Simulation summary

According to EAM (force field), rhombohedral Cu₃Al₄(112̄0) surface in R3m (6.8 Å film) has a surface energy γ of 1.3 J m⁻².
According to r2SCAN+SOC, a neutral N interstitial in La8RhGe5 in I-4 (28-atom cell, from the pure elements) (remark: doubtful: it includes the strain energy of another functional's geometry) has a formation enthalpy of -1.8 eV.
According to DFT (PBEsol), Tl4C2Se5S in P1 has a m_h* (harmonic average over directions) of 0.791 m_e and an energy relative to the composition-weighted average of Tl₂CS₃ and Tl₂CSe₃ in their C2/c forms of -1.470 meV/atom.
At the PBEsol+DMFT level, tetragonal Ba₂ZrMoO₆ in I4/mmm shows a largest lasting magnetic moment of any d shell in the paramagnetic regime of 1.620 μB and a maximum short-time (τ = 0) d-shell moment of 2.093 μB.